Relaxed structures from a DFT study of these cases:
- a 2-atom Re cluster on θ-TaN(0001), with a full layer of NH in the places of the next N
- a single Re adatom on θ-TaN(0001), with a full layer of NH in the places of the next N
- a 3-atom Re cluster on θ-TaN(0001), with a full layer of NH in the places of the next N
- a 4-atom Re cluster on θ-TaN(0001), with a full layer of NH in the places of the next N
- a 5-atom Re cluster on θ-TaN(0001), with a full layer of NH in the places of the next N
- a 6-atom Re cluster on θ-TaN(0001), with a full layer of NH in the places of the next N

They can include metastable forms and reference structures, such as a clean host or a free molecule. Learned potentials proposed many of the starting structures, and made any amorphous part.

A slab (H12N48Re3Ta48), relaxed in PBEsol with the first 36 atoms held:
111
Lattice="10.1499 0 0 -5.0749 8.79 0 0 0 29.4" pbc="T T F"
Ta 0 0 2
Ta 5.075 0 2
Ta 2.537 1.465 2
Ta 7.612 1.465 2
Ta 0 2.93 2
Ta 5.075 2.93 2
Ta -2.538 4.395 2
Ta 2.537 4.395 2
Ta 0 5.86 2
Ta 5.075 5.86 2
Ta -2.538 7.325 2
Ta 2.537 7.325 2
N 3.383 0 3.44
N 8.458 0 3.44
N 0.846 1.465 3.44
N 5.921 1.465 3.44
N -1.692 2.93 3.44
N 3.383 2.93 3.44
N 0.846 4.395 3.44
N 5.921 4.395 3.44
N -1.692 5.86 3.44
N 3.383 5.86 3.44
N -4.229 7.325 3.44
N 0.846 7.325 3.44
Ta 0 0 4.88
Ta 5.075 0 4.88
Ta 2.537 1.465 4.88
Ta 7.612 1.465 4.88
Ta 0 2.93 4.88
Ta 5.075 2.93 4.88
Ta -2.538 4.395 4.88
Ta 2.537 4.395 4.88
Ta 0 5.86 4.88
Ta 5.075 5.86 4.88
Ta -2.538 7.325 4.88
Ta 2.537 7.325 4.88
N 8.457 -0.001 6.311
N 0.847 1.466 6.311
N 5.922 1.464 6.311
N -1.689 2.931 6.313
N 3.383 2.931 6.311
N 0.85 4.389 6.311
N 5.919 4.397 6.311
N -1.698 5.86 6.307
N 3.38 5.86 6.317
N 0.85 7.331 6.311
N 5.919 7.323 6.311
N -1.689 8.789 6.313
Ta -0.006 5.86 7.724
Ta 5.08 0.002 7.764
Ta 2.542 1.462 7.755
Ta 7.617 1.468 7.755
Ta 0.005 2.928 7.764
Ta 5.075 2.931 7.752
Ta 2.536 4.393 7.766
Ta 7.606 4.394 7.756
Ta 5.066 5.86 7.764
Ta -2.544 7.326 7.756
Ta 2.536 7.327 7.766
Ta 5.075 8.789 7.752
N -1.727 5.86 9.134
N 0.856 1.463 9.167
N 5.931 1.467 9.167
N -1.68 2.94 9.175
N 3.376 2.932 9.166
N 0.85 4.386 9.158
N 5.93 4.413 9.171
N 3.365 5.86 9.198
N 0.85 7.334 9.158
N 5.93 7.307 9.171
N -1.68 8.78 9.175
N 3.376 8.788 9.166
Ta -0.024 5.86 10.486
Ta 2.558 1.449 10.606
Ta 7.633 1.481 10.606
Ta 5.084 2.958 10.595
Ta -2.523 4.385 10.649
Ta 5.069 5.86 10.627
Ta -2.523 7.335 10.649
Ta 5.084 8.762 10.595
Ta 5.113 0.061 10.679
Ta 0.038 2.869 10.679
Ta 2.528 4.355 10.671
Ta 2.528 7.365 10.671
N 0.863 1.358 11.845
N 5.938 1.572 11.845
N 8.493 0.021 11.852
N 3.418 2.91 11.852
N 5.929 4.409 11.858
N -4.221 7.311 11.858
N 3.402 0.048 11.998
N 8.476 2.883 11.998
N 3.28 5.86 12.013
N 0.901 3.809 12.473
N 0.902 7.911 12.472
Re 1.152 5.86 12.559
H 3.095 0.579 12.831
H 8.168 2.351 12.83
H 0.807 1.305 12.865
H 5.881 1.625 12.865
H 3.492 2.953 12.869
H 5.979 4.395 12.878
Re -0.95 4.607 12.93
H 3.819 5.86 12.886
Re -0.95 7.114 12.93
H -4.171 7.325 12.878
H 3.492 8.767 12.869
H 1.329 3.155 13.139
H 1.33 8.565 13.138
N -1.799 5.86 14.141
H -2.062 5.86 15.131

A slab (H12N48Re3Ta48), relaxed in PBEsol with the first 36 atoms held:
111
Lattice="10.1499 0 0 -5.0749 8.79 0 0 0 29.4" pbc="T T F"
Ta 0 0 2
Ta 5.075 0 2
Ta 2.537 1.465 2
Ta 7.612 1.465 2
Ta 0 2.93 2
Ta 5.075 2.93 2
Ta -2.538 4.395 2
Ta 2.537 4.395 2
Ta 0 5.86 2
Ta 5.075 5.86 2
Ta -2.538 7.325 2
Ta 2.537 7.325 2
N 3.383 0 3.44
N 8.458 0 3.44
N 0.846 1.465 3.44
N 5.921 1.465 3.44
N -1.692 2.93 3.44
N 3.383 2.93 3.44
N 0.846 4.395 3.44
N 5.921 4.395 3.44
N -1.692 5.86 3.44
N 3.383 5.86 3.44
N -4.229 7.325 3.44
N 0.846 7.325 3.44
Ta 0 0 4.88
Ta 5.075 0 4.88
Ta 2.537 1.465 4.88
Ta 7.612 1.465 4.88
Ta 0 2.93 4.88
Ta 5.075 2.93 4.88
Ta -2.538 4.395 4.88
Ta 2.537 4.395 4.88
Ta 0 5.86 4.88
Ta 5.075 5.86 4.88
Ta -2.538 7.325 4.88
Ta 2.537 7.325 4.88
N 8.458 0.005 6.312
N 0.842 1.468 6.315
N 5.92 1.464 6.313
N -1.69 2.932 6.317
N 3.386 2.924 6.308
N 0.84 4.395 6.314
N 5.921 4.395 6.311
N -1.69 5.859 6.317
N 3.386 5.866 6.308
N -4.23 7.326 6.313
N 0.842 7.322 6.315
N -1.692 8.785 6.312
Ta 2.543 4.395 7.726
Ta -0.004 0.006 7.76
Ta 2.537 1.456 7.752
Ta 7.611 1.472 7.759
Ta 0.001 2.934 7.771
Ta 5.074 2.926 7.752
Ta -2.538 4.395 7.76
Ta 0.001 5.856 7.771
Ta 5.074 5.864 7.752
Ta -2.539 7.319 7.759
Ta 2.537 7.335 7.752
Ta -0.004 8.784 7.76
N 3.388 2.905 9.13
N 3.389 5.885 9.13
N 8.457 0.01 9.163
N 0.838 1.465 9.184
N 5.902 1.474 9.176
N -1.681 2.944 9.183
N 0.869 4.395 9.189
N 5.917 4.395 9.172
N -1.681 5.846 9.183
N 0.838 7.325 9.184
N 5.902 7.316 9.176
N -1.693 8.78 9.163
Ta 2.642 4.395 10.504
Ta 5.061 0.009 10.628
Ta 2.512 1.4 10.62
Ta 7.59 1.482 10.626
Ta 5.064 2.926 10.624
Ta 7.608 4.395 10.623
Ta 5.064 5.864 10.623
Ta -2.56 7.308 10.626
Ta 2.512 7.39 10.62
Ta 5.061 8.781 10.628
Ta -0.021 2.939 10.673
Ta -0.022 5.851 10.673
N 8.444 0.033 11.859
N 5.89 1.474 11.869
N 8.427 2.925 11.88
N -1.723 5.865 11.88
N 5.889 7.316 11.869
N -1.706 8.757 11.859
N 0.859 1.506 12.004
N 0.858 7.285 12.004
N 5.84 4.395 12.069
N 0.549 4.395 12.317
Re 2.193 3.097 12.648
H 6.725 4.394 12.642
Re 2.192 5.693 12.648
H 0.504 1.028 12.84
H 0.503 7.762 12.84
H 3.315 0.06 12.874
H 5.87 1.519 12.89
H 8.45 2.843 12.898
H -1.7 5.946 12.898
H 5.87 7.271 12.89
H 3.315 8.73 12.874
H -0.216 4.395 13.003
Re 4.291 4.396 13.269
N 3.616 2.746 13.948
N 3.617 6.046 13.947
H 3.804 2.181 14.783
H 3.804 6.611 14.782

A slab (H12N48Re3Ta48, net moment 4.3 μB), relaxed in r2SCAN+rVV10 with the first 36 atoms held:
111
Lattice="10.1499 0 0 -5.0749 8.79 0 0 0 29.4" pbc="T T F"
Ta 0 0 2
Ta 5.075 0 2
Ta 2.537 1.465 2
Ta 7.612 1.465 2
Ta 0 2.93 2
Ta 5.075 2.93 2
Ta -2.538 4.395 2
Ta 2.537 4.395 2
Ta 0 5.86 2
Ta 5.075 5.86 2
Ta -2.538 7.325 2
Ta 2.537 7.325 2
N 3.383 0 3.44
N 8.458 0 3.44
N 0.846 1.465 3.44
N 5.921 1.465 3.44
N -1.692 2.93 3.44
N 3.383 2.93 3.44
N 0.846 4.395 3.44
N 5.921 4.395 3.44
N -1.692 5.86 3.44
N 3.383 5.86 3.44
N -4.229 7.325 3.44
N 0.846 7.325 3.44
Ta 0 0 4.88
Ta 5.075 0 4.88
Ta 2.537 1.465 4.88
Ta 7.612 1.465 4.88
Ta 0 2.93 4.88
Ta 5.075 2.93 4.88
Ta -2.538 4.395 4.88
Ta 2.537 4.395 4.88
Ta 0 5.86 4.88
Ta 5.075 5.86 4.88
Ta -2.538 7.325 4.88
Ta 2.537 7.325 4.88
N 3.383 -0.001 6.314
N 8.458 0.002 6.316
N 0.844 1.466 6.316
N 5.923 1.465 6.317
N 3.383 2.931 6.314
N 8.456 2.929 6.32
N 0.846 4.394 6.315
N 5.922 4.395 6.317
N -1.694 5.859 6.315
N 3.384 5.86 6.316
N -4.229 7.325 6.317
N 0.847 7.326 6.313
Ta 0.002 0.002 7.767
Ta 2.539 1.466 7.762
Ta 7.612 1.462 7.78
Ta -0.004 2.931 7.771
Ta 5.075 2.927 7.768
Ta 2.536 4.399 7.768
Ta 7.61 4.392 7.775
Ta -0.001 5.861 7.761
Ta 5.076 5.86 7.768
Ta -2.534 7.322 7.768
Ta 2.541 7.33 7.766
Ta 0.001 8.788 7.758
N 8.465 0.009 9.186
N 0.852 1.468 9.179
N 5.916 1.452 9.194
N 3.382 2.928 9.182
N 8.441 2.925 9.202
N 0.834 4.404 9.181
N 5.921 4.383 9.189
N -1.692 5.859 9.184
N 3.383 5.869 9.183
N -4.214 7.33 9.188
N 0.849 7.327 9.168
N -1.683 8.785 9.183
Ta 2.516 1.475 10.624
Ta 5.071 2.93 10.64
Ta 2.535 4.399 10.64
Ta -0.011 5.849 10.619
Ta 5.08 5.855 10.647
Ta 2.593 7.329 10.637
Ta -5.046 8.782 10.637
Ta -0.009 8.778 10.625
Ta 7.605 1.474 10.689
Ta -0.014 2.935 10.651
Ta 7.603 4.391 10.66
Ta -2.559 7.323 10.658
N 0.841 1.479 11.902
N -1.687 2.949 11.914
N 3.376 2.921 11.881
N 0.858 4.399 11.885
N 5.916 4.391 11.901
N 3.402 5.838 11.882
N 0.948 7.297 11.903
N 5.904 7.316 11.893
N 5.907 1.411 12.049
N -1.717 8.729 12.004
N 8.457 0.042 12.147
N -1.599 5.996 12.1
H 0.851 6.411 12.443
H 9.376 0.452 12.468
H 3.003 0.775 12.526
H 5.633 2.218 12.638
H -1.925 5.218 12.693
H 0.914 1.551 12.912
H 8.442 2.874 12.926
H 3.349 2.982 12.893
H 0.822 4.343 12.897
H 5.861 4.446 12.911
H 3.4 5.83 12.899
H 5.882 7.302 12.908
Re 0.694 8.603 13.399
Re -1.38 7.559 13.627
Re 2.834 8.345 14.006

A slab (H12N48Re3Ta48, net moment 0.5 μB), relaxed in RPBE with the first 36 atoms held:
111
Lattice="10.1499 0 0 -5.0749 8.79 0 0 0 29.4" pbc="T T F"
Ta 0 0 2
Ta 5.075 0 2
Ta 2.537 1.465 2
Ta 7.612 1.465 2
Ta 0 2.93 2
Ta 5.075 2.93 2
Ta -2.538 4.395 2
Ta 2.537 4.395 2
Ta 0 5.86 2
Ta 5.075 5.86 2
Ta -2.538 7.325 2
Ta 2.537 7.325 2
N 3.383 0 3.44
N 8.458 0 3.44
N 0.846 1.465 3.44
N 5.921 1.465 3.44
N -1.692 2.93 3.44
N 3.383 2.93 3.44
N 0.846 4.395 3.44
N 5.921 4.395 3.44
N -1.692 5.86 3.44
N 3.383 5.86 3.44
N -4.229 7.325 3.44
N 0.846 7.325 3.44
Ta 0 0 4.88
Ta 5.075 0 4.88
Ta 2.537 1.465 4.88
Ta 7.612 1.465 4.88
Ta 0 2.93 4.88
Ta 5.075 2.93 4.88
Ta -2.538 4.395 4.88
Ta 2.537 4.395 4.88
Ta 0 5.86 4.88
Ta 5.075 5.86 4.88
Ta -2.538 7.325 4.88
Ta 2.537 7.325 4.88
N 8.458 0.002 6.338
N 0.844 1.466 6.338
N 5.923 1.465 6.338
N 3.383 2.93 6.336
N 8.457 2.929 6.342
N 0.846 4.394 6.337
N 5.921 4.395 6.338
N -1.694 5.859 6.337
N 3.384 5.86 6.337
N -4.229 7.325 6.339
N 0.847 7.326 6.335
N -1.692 8.789 6.337
Ta 0.001 0.002 7.813
Ta 2.539 1.465 7.806
Ta 7.612 1.463 7.825
Ta -0.004 2.931 7.815
Ta 5.074 2.927 7.812
Ta 2.536 4.399 7.811
Ta 7.61 4.392 7.819
Ta -0.002 5.861 7.806
Ta 5.076 5.86 7.812
Ta -2.534 7.323 7.814
Ta 2.541 7.33 7.811
Ta 0.001 8.788 7.804
N 0.851 1.468 9.244
N 3.382 2.927 9.245
N 0.833 4.404 9.245
N 3.384 5.87 9.247
N 0.848 7.328 9.235
N -1.682 8.784 9.249
N 8.464 0.009 9.25
N 5.917 1.451 9.258
N 8.442 2.925 9.267
N 5.92 4.383 9.253
N -1.692 5.859 9.251
N -4.215 7.331 9.255
Ta 2.518 1.475 10.712
Ta -0.014 2.934 10.738
Ta 5.069 2.926 10.723
Ta 2.533 4.4 10.722
Ta 7.602 4.387 10.745
Ta -0.012 5.853 10.707
Ta 5.08 5.855 10.732
Ta 2.592 7.332 10.727
Ta -5.05 8.783 10.729
Ta -0.012 8.78 10.715
Ta 7.608 1.471 10.783
Ta -2.555 7.322 10.753
N 0.844 1.481 12.013
N 3.374 2.925 11.986
N -1.688 2.952 12.023
N 0.86 4.399 11.992
N 5.915 4.388 12.009
N 3.399 5.835 11.982
N 0.954 7.308 12.018
N 5.902 7.314 12.002
N -1.714 8.725 12.13
N 5.911 1.41 12.162
N -1.59 6.003 12.229
N 8.442 0.042 12.305
H 9.382 0.443 12.59
H 3.006 0.788 12.635
H 0.819 6.422 12.559
H 5.622 2.217 12.75
H -1.916 5.21 12.809
H 0.916 1.553 13.027
H 8.438 2.869 13.04
H 3.341 3 13.001
H 0.828 4.343 13.009
H 5.861 4.441 13.024
H 3.382 5.877 13.003
H 5.882 7.301 13.021
Re 0.708 8.607 13.552
Re -1.39 7.572 13.795
Re 2.838 8.427 14.225

A slab (H12N48Re3Ta48, net moment 3.9 μB), relaxed in r2SCAN+rVV10 with the first 36 atoms held:
111
Lattice="10.1499 0 0 -5.0749 8.79 0 0 0 29.4" pbc="T T F"
Ta 0 0 2
Ta 5.075 0 2
Ta 2.537 1.465 2
Ta 7.612 1.465 2
Ta 0 2.93 2
Ta 5.075 2.93 2
Ta -2.538 4.395 2
Ta 2.537 4.395 2
Ta 0 5.86 2
Ta 5.075 5.86 2
Ta -2.538 7.325 2
Ta 2.537 7.325 2
N 3.383 0 3.44
N 8.458 0 3.44
N 0.846 1.465 3.44
N 5.921 1.465 3.44
N -1.692 2.93 3.44
N 3.383 2.93 3.44
N 0.846 4.395 3.44
N 5.921 4.395 3.44
N -1.692 5.86 3.44
N 3.383 5.86 3.44
N -4.229 7.325 3.44
N 0.846 7.325 3.44
Ta 0 0 4.88
Ta 5.075 0 4.88
Ta 2.537 1.465 4.88
Ta 7.612 1.465 4.88
Ta 0 2.93 4.88
Ta 5.075 2.93 4.88
Ta -2.538 4.395 4.88
Ta 2.537 4.395 4.88
Ta 0 5.86 4.88
Ta 5.075 5.86 4.88
Ta -2.538 7.325 4.88
Ta 2.537 7.325 4.88
N 3.385 -0.001 6.317
N 8.458 0 6.323
N 0.844 1.461 6.318
N 5.924 1.465 6.322
N 3.385 2.929 6.313
N 8.455 2.926 6.318
N 0.845 4.394 6.313
N 5.919 4.396 6.317
N -1.694 5.862 6.313
N 3.385 5.863 6.32
N -4.231 7.328 6.322
N 0.847 7.328 6.32
Ta 5.079 0.003 7.772
Ta 2.538 1.464 7.762
Ta 7.613 1.46 7.781
Ta -0.003 2.925 7.763
Ta 5.078 2.93 7.768
Ta 2.539 4.395 7.758
Ta 7.611 4.395 7.762
Ta -0.001 5.861 7.758
Ta 5.075 5.865 7.772
Ta -2.539 7.328 7.768
Ta 2.539 7.328 7.773
Ta 5.07 8.788 7.781
N 0.846 1.458 9.18
N 5.927 1.468 9.192
N 3.388 2.938 9.172
N 8.451 2.927 9.18
N 0.841 4.388 9.167
N 5.909 4.406 9.187
N -1.687 5.868 9.172
N 3.388 5.863 9.179
N -4.23 7.332 9.192
N 0.846 7.33 9.179
N -1.677 8.785 9.187
N 3.378 8.782 9.226
Ta 2.55 1.471 10.625
Ta 0.007 2.942 10.632
Ta 5.084 2.942 10.639
Ta -2.538 4.409 10.625
Ta 2.521 4.372 10.612
Ta -0.012 5.834 10.612
Ta 2.483 7.232 10.642
Ta -2.532 7.339 10.639
Ta 0.029 0.038 10.674
Ta 5.05 0.018 10.668
Ta 7.631 1.509 10.674
Ta 5.102 5.848 10.668
N 3.36 0.009 11.887
N 0.905 1.505 11.875
N 3.388 2.929 11.877
N -1.687 3.002 11.875
N 0.842 4.389 11.865
N 5.94 4.38 11.887
N -1.695 5.864 11.876
N 3.41 5.767 12.013
N 0.751 7.301 12.013
N 5.936 1.471 12.069
N -4.232 7.341 12.069
N 8.74 0.488 12.342
H 3.141 5.097 12.741
H 0.306 6.734 12.742
H 5.52 2.054 12.795
H -3.519 7.273 12.796
H 3.4 0.026 12.898
H 0.987 1.488 12.884
H 3.323 2.887 12.887
H -1.743 3.064 12.884
H 0.817 4.346 12.876
H 5.935 4.423 12.898
H -1.7 5.787 12.887
H 9.132 1.167 12.993
Re 4.043 7.371 12.96
Re 1.824 8.652 12.96
Re 2.767 7.722 14.814

A slab (H12N48Re3Ta48), relaxed in RPBE with the first 36 atoms held:
111
Lattice="10.1499 0 0 -5.0749 8.79 0 0 0 29.4" pbc="T T F"
Ta 0 0 2
Ta 5.075 0 2
Ta 2.537 1.465 2
Ta 7.612 1.465 2
Ta 0 2.93 2
Ta 5.075 2.93 2
Ta -2.538 4.395 2
Ta 2.537 4.395 2
Ta 0 5.86 2
Ta 5.075 5.86 2
Ta -2.538 7.325 2
Ta 2.537 7.325 2
N 3.383 0 3.44
N 8.458 0 3.44
N 0.846 1.465 3.44
N 5.921 1.465 3.44
N -1.692 2.93 3.44
N 3.383 2.93 3.44
N 0.846 4.395 3.44
N 5.921 4.395 3.44
N -1.692 5.86 3.44
N 3.383 5.86 3.44
N -4.229 7.325 3.44
N 0.846 7.325 3.44
Ta 0 0 4.88
Ta 5.075 0 4.88
Ta 2.537 1.465 4.88
Ta 7.612 1.465 4.88
Ta 0 2.93 4.88
Ta 5.075 2.93 4.88
Ta -2.538 4.395 4.88
Ta 2.537 4.395 4.88
Ta 0 5.86 4.88
Ta 5.075 5.86 4.88
Ta -2.538 7.325 4.88
Ta 2.537 7.325 4.88
N 3.385 -0.001 6.339
N 8.458 -0.001 6.344
N 0.844 1.461 6.34
N 5.924 1.465 6.343
N 3.385 2.929 6.334
N 8.455 2.926 6.34
N 0.845 4.394 6.334
N 5.919 4.397 6.339
N -1.694 5.862 6.334
N 3.384 5.863 6.342
N -4.231 7.328 6.343
N 0.847 7.327 6.342
Ta 5.08 0.003 7.817
Ta 2.538 1.464 7.806
Ta 7.613 1.46 7.826
Ta -0.003 2.925 7.805
Ta 5.078 2.93 7.811
Ta 2.539 4.395 7.802
Ta 7.611 4.395 7.806
Ta -0.001 5.862 7.802
Ta 5.074 5.866 7.817
Ta -2.539 7.328 7.811
Ta 2.539 7.329 7.819
Ta 5.07 8.788 7.826
N 0.845 1.456 9.246
N 3.388 2.938 9.234
N 8.451 2.925 9.246
N 0.842 4.388 9.232
N -1.688 5.868 9.234
N 3.387 5.865 9.245
N 0.848 7.33 9.245
N 5.929 1.468 9.258
N 5.908 4.407 9.252
N -4.231 7.334 9.258
N -1.675 8.785 9.252
N 3.378 8.781 9.288
Ta 2.551 1.471 10.707
Ta 0.006 2.941 10.713
Ta 5.085 2.941 10.723
Ta -2.54 4.41 10.707
Ta 2.523 4.376 10.696
Ta -0.01 5.838 10.696
Ta 2.49 7.243 10.741
Ta -2.533 7.34 10.723
Ta 0.017 0.037 10.774
Ta 5.058 0.016 10.759
Ta 7.635 1.499 10.774
Ta 5.097 5.854 10.759
N 3.362 0.01 11.991
N 0.91 1.509 11.98
N 3.388 2.928 11.98
N -1.686 3.008 11.98
N 0.841 4.386 11.966
N 5.94 4.381 11.991
N -1.696 5.863 11.98
N 3.411 5.757 12.138
N 0.743 7.298 12.138
N 5.932 1.473 12.188
N -4.228 7.339 12.188
N 8.749 0.504 12.503
H 5.506 2.054 12.918
H 3.159 5.077 12.869
H 0.28 6.739 12.87
H -3.512 7.261 12.918
H 3.391 0.028 13.008
H 0.998 1.503 12.994
H 3.323 2.884 12.996
H -1.736 3.081 12.994
H 0.819 4.348 12.982
H 5.941 4.416 13.008
H -1.701 5.785 12.996
Re 4.046 7.367 13.115
Re 1.819 8.652 13.115
H 9.144 1.188 13.155
Re 2.756 7.704 14.996

A slab (H12N48Re4Ta48), relaxed in PBEsol with the first 36 atoms held:
112
Lattice="10.1499 0 0 -5.0749 8.79 0 0 0 29.4" pbc="T T F"
Ta 0 0 2
Ta 5.075 0 2
Ta 2.537 1.465 2
Ta 7.612 1.465 2
Ta 0 2.93 2
Ta 5.075 2.93 2
Ta -2.538 4.395 2
Ta 2.537 4.395 2
Ta 0 5.86 2
Ta 5.075 5.86 2
Ta -2.538 7.325 2
Ta 2.537 7.325 2
N 3.383 0 3.44
N 8.458 0 3.44
N 0.846 1.465 3.44
N 5.921 1.465 3.44
N -1.692 2.93 3.44
N 3.383 2.93 3.44
N 0.846 4.395 3.44
N 5.921 4.395 3.44
N -1.692 5.86 3.44
N 3.383 5.86 3.44
N -4.229 7.325 3.44
N 0.846 7.325 3.44
Ta 0 0 4.88
Ta 5.075 0 4.88
Ta 2.537 1.465 4.88
Ta 7.612 1.465 4.88
Ta 0 2.93 4.88
Ta 5.075 2.93 4.88
Ta -2.538 4.395 4.88
Ta 2.537 4.395 4.88
Ta 0 5.86 4.88
Ta 5.075 5.86 4.88
Ta -2.538 7.325 4.88
Ta 2.537 7.325 4.88
N 3.383 0 6.305
N 8.457 0 6.309
N 0.844 1.465 6.308
N 5.922 1.467 6.308
N -1.692 2.93 6.31
N 3.384 2.932 6.308
N 0.847 4.394 6.309
N 5.921 4.396 6.309
N -1.691 5.858 6.307
N 3.383 5.86 6.31
N 0.847 7.323 6.308
N 5.919 7.325 6.308
Ta 5.077 0 7.752
Ta 10.147 0 7.758
Ta 2.536 1.467 7.752
Ta 7.613 1.466 7.761
Ta -0.001 2.929 7.761
Ta 5.076 2.933 7.758
Ta -2.537 4.395 7.76
Ta 2.538 4.395 7.761
Ta 0.001 5.858 7.758
Ta 5.074 5.861 7.76
Ta -2.539 7.324 7.752
Ta 2.538 7.324 7.76
N 3.384 0 9.144
N 8.455 0 9.161
N 0.846 1.463 9.154
N 5.919 1.466 9.153
N -1.692 2.931 9.163
N 3.386 2.929 9.152
N 0.847 4.391 9.161
N 5.922 4.399 9.161
N -1.689 5.861 9.15
N 3.382 5.86 9.163
N -4.229 7.327 9.153
N 0.844 7.324 9.152
Ta 5.077 0 10.595
Ta 10.147 0 10.618
Ta 2.537 1.467 10.597
Ta 7.609 1.466 10.622
Ta -0.001 2.927 10.622
Ta 5.076 2.934 10.617
Ta -2.535 4.4 10.625
Ta 2.54 4.391 10.625
Ta 0 5.856 10.616
Ta 5.074 5.863 10.622
Ta -2.538 7.324 10.596
Ta 2.534 7.325 10.622
N 3.385 0 11.801
N 8.454 0 11.848
N 0.853 1.458 11.841
N 5.911 1.463 11.838
N 3.384 2.919 11.843
N 0.846 4.394 11.848
N 5.921 4.397 11.848
N -1.692 5.872 11.841
N -4.223 7.332 11.84
N 0.837 7.327 11.838
N 8.457 2.93 11.85
N 3.382 5.86 11.85
H 3.385 0.001 12.839
H 8.462 -0.001 12.869
H 0.959 1.437 12.868
H 5.807 1.397 12.864
H 3.383 2.811 12.881
H 8.452 2.931 12.871
H 0.84 4.408 12.868
H 5.918 4.388 12.869
H 3.378 5.862 12.871
H -1.692 5.993 12.882
H -4.108 7.344 12.869
H 0.726 7.384 12.866
Re -3.192 8.697 14.986
Re 3.454 1.494 15.076
Re -1.602 7.131 15.088
Re -0.028 8.717 15.163

A slab (H12N48Re4Ta48), relaxed in PBEsol with the first 36 atoms held:
112
Lattice="10.1499 0 0 -5.0749 8.79 0 0 0 29.4" pbc="T T F"
Ta 0 0 2
Ta 5.075 0 2
Ta 2.537 1.465 2
Ta 7.612 1.465 2
Ta 0 2.93 2
Ta 5.075 2.93 2
Ta -2.538 4.395 2
Ta 2.537 4.395 2
Ta 0 5.86 2
Ta 5.075 5.86 2
Ta -2.538 7.325 2
Ta 2.537 7.325 2
N 3.383 0 3.44
N 8.458 0 3.44
N 0.846 1.465 3.44
N 5.921 1.465 3.44
N -1.692 2.93 3.44
N 3.383 2.93 3.44
N 0.846 4.395 3.44
N 5.921 4.395 3.44
N -1.692 5.86 3.44
N 3.383 5.86 3.44
N -4.229 7.325 3.44
N 0.846 7.325 3.44
Ta 0 0 4.88
Ta 5.075 0 4.88
Ta 2.537 1.465 4.88
Ta 7.612 1.465 4.88
Ta 0 2.93 4.88
Ta 5.075 2.93 4.88
Ta -2.538 4.395 4.88
Ta 2.537 4.395 4.88
Ta 0 5.86 4.88
Ta 5.075 5.86 4.88
Ta -2.538 7.325 4.88
Ta 2.537 7.325 4.88
N 3.384 -0.001 6.309
N 8.459 0.001 6.309
N 0.847 1.463 6.308
N 5.921 1.465 6.31
N 3.384 2.928 6.308
N 8.456 2.93 6.307
N 0.846 4.395 6.305
N 5.919 4.395 6.309
N -1.694 5.86 6.307
N 3.384 5.862 6.307
N -4.229 7.325 6.31
N 0.847 7.327 6.307
Ta 0.001 -0.001 7.761
Ta 5.075 0.001 7.76
Ta 2.539 1.463 7.759
Ta 7.612 1.465 7.761
Ta -0.001 2.928 7.752
Ta 5.075 2.929 7.761
Ta 2.539 4.395 7.752
Ta 7.609 4.395 7.758
Ta -0.001 5.862 7.752
Ta 5.074 5.86 7.76
Ta -2.539 7.325 7.76
Ta 2.539 7.328 7.758
N 0.845 4.396 9.143
N 8.46 0.004 9.161
N 0.847 1.466 9.153
N 5.921 1.465 9.163
N -1.692 2.933 9.15
N 3.381 2.928 9.155
N 5.916 4.395 9.161
N -1.692 5.858 9.152
N 3.381 5.862 9.151
N 0.847 7.324 9.153
N 5.92 7.324 9.163
N -1.69 8.787 9.162
Ta 0.003 0.001 10.623
Ta 2.539 1.462 10.621
Ta 7.615 1.47 10.626
Ta -0.001 2.929 10.596
Ta 5.072 2.928 10.622
Ta 2.538 4.395 10.597
Ta 7.609 4.393 10.616
Ta -0.002 5.862 10.594
Ta 5.07 5.86 10.625
Ta -2.537 7.321 10.622
Ta 2.539 7.328 10.617
Ta 0.001 8.788 10.621
N 8.459 0 11.848
N 0.848 1.474 11.842
N 5.921 1.463 11.85
N -1.681 2.937 11.841
N 3.373 2.933 11.842
N 0.844 4.397 11.8
N 5.919 4.395 11.847
N -1.686 5.854 11.837
N 3.372 5.855 11.842
N 0.848 7.316 11.837
N 5.921 7.323 11.85
N -1.689 8.785 11.848
H 0.847 4.406 12.838
H 5.924 1.459 12.871
H 0.795 1.579 12.871
H -1.577 3.002 12.882
H 3.307 3.021 12.869
H 5.935 4.398 12.868
H -1.575 5.791 12.865
H 3.279 5.804 12.88
H 0.842 7.194 12.864
H -4.227 7.32 12.871
H -1.685 8.776 12.87
H 3.378 8.781 12.869
Re 1.503 3.054 14.956
Re -0.641 3.67 15.079
Re 2.122 5.199 15.075
Re -0.025 5.818 15.182
